Calculated properties

When YNbN2O (010) in Pmc21, #26 (6.2 Å slab) is calculated with r²SCAN+D3(BJ), the surface energy is 1.01 J/m². We ran LDA on La4Ag3Sn (100) in I4/mmm, #139 (5.4 Å slab) (remark: doubtful: it includes the strain energy of another functional's geometry) and found that its surface energy is 0.91 J/m². When the (110) surface of Ti2MoAl in P4/mmm (11.4 Å film) is calculated with rev-vdW-DF2 (remark: doubtful: it includes the strain energy of another functional's geometry), the surface energy is 2.33 J/m². We ran MACE-MPA-0 (machine-learned potential) on LaRhGe (11-20) in P63/mmc, #194 (8.5 Å slab) and found that its surface energy is 1.03 J/m². When MgScNi (001) in Cmcm, #63 (3.8 Å slab) is calculated with PBEsol, the surface energy is 1.36 J/m². When MoPAs (110) in C2/m, #12 (8.9 Å slab) is calculated with PBEsol, the surface energy is 1.49 J/m². We ran r2SCAN on HfNbCS (11-20) in P-6m2, #187 (5.0 Å slab) and found that its surface energy is 2.18 J/m². We ran EAM (force field) on the (100) surface of Co2PtNi4 in Imm2 (6.3 Å film) and found that its surface energy is 2.33 J/m².